First-principles data

When a neutral Ar interstitial (Ar_i) in Pt3SrP in No. 12 (30-site supercell) is calculated with TPSS, the density of electronic states g(E) within roughly 0.4 eV on either side of the Fermi level is 0.333 states/eV per atom.